Simulation summary

1. Sr2MgTeO6 in I4/m: PBE E_f -2.27 eV per atom
2. alpha-MnMoO4: r2SCAN largest atomic magnetic moment 4.07 μ_B, μ_0M_s 0.00 T
3. Cs2BaGe4 in P-4m2: r2SCAN+rVV10 cell volume per atom 36.4 Å^3/atom
4. BaAuIn2 in Cmcm: r2SCAN E_f -0.63 eV per atom
5. TiTe3 in Cmcm: rev-vdW-DF2 theoretical density 6.85 g/cm³, formation energy ΔE_cp relative to the most competing phases 73 meV atom⁻¹, density of states at the Fermi level 0.64 per eV per atom
6. RbMgP (rubidium magnesium phosphide) in P4/nmm, no. 129: PBE calculated smallest direct gap 1.51 eV
7. ordered K0.5Na0.5NiF3 in R32, no. 155: HSE06 calculated smallest direct gap 6.28 eV
8. Ti3Mo2Si3 (titanium molybdenum silicide) in P63/mcm, no. 193: r2SCAN cell volume per atom 15.0 Å^3/atom
9. CsZnCl3 (cesium zinc chloride) in Pm-3m, no. 221: r2SCAN+rVV10 E_f -1.81 eV per atom
10. RaCrF4 (radium chromium fluoride) in I4/mcm, no. 140: r2SCAN+U E_f -3.40 eV per atom
11. GdRh5H4 (gadolinium rhodium hydride) in P1, no. 1: r2SCAN K_0 162 GPa
12. B4S4V5 in Imm2, no. 44: PBE cell volume per atom 11.5 Å^3/atom
13. Re3Al intermetallic in Fm-3m, no. 225: r2SCAN theoretical density 16.87 g/cm³, formation energy ΔE_cp relative to the most competing phases 170 meV atom⁻¹, E_coh per atom 6.61 eV per atom, density of states at the Fermi level 0.75 per eV per atom
14. KIn(CN2)2 in C2/c: HSE06 calculated E_gap 3.76 eV
15. LuNOZn in P3m1, no. 156: r2SCAN cell volume per atom 12.7 Å^3/atom
16. Na2CdS2 (sodium cadmium sulfide) in Ibam, no. 72: r2SCAN+rVV10 cell volume per atom 23.1 Å^3/atom
17. Li2CrH4 (lithium chromium hydride) in Pbam, no. 55: r2SCAN magnetic moment 0.45 μB/atom
18. Cl12Cs4NbSb in P4/mmm, no. 123: r2SCAN+rVV10 theoretical density 3.55 g/cm³, formation energy ΔE_cp relative to the most competing phases -11 meV atom⁻¹, E_coh per atom 3.47 eV per atom
19. Cs3AuF6 in C2/m: r2SCAN theoretical density 5.08 g/cm³, E_coh per atom 3.35 eV per atom
20. ordered ReSe1.5S0.5 in P-1, no. 2: r2SCAN+rVV10 cell volume per atom 20.4 Å^3/atom
21. NaBiMo2O8 in I-4: HSE06 calculated smallest direct gap 4.12 eV
22. Fe2Mo3O8 (iron molybdenum oxide) in Cm, no. 8: r2SCAN+U magnetic moment 0.00 μB/atom
23. Hf2TiO6 (hafnium titanium oxide) in Pca21, no. 29, ISPIN = 1: HSE06 E_f -3.42 eV per atom
24. Na2LiBe2F7 in P-421m: r2SCAN calculated E_gap 8.03 eV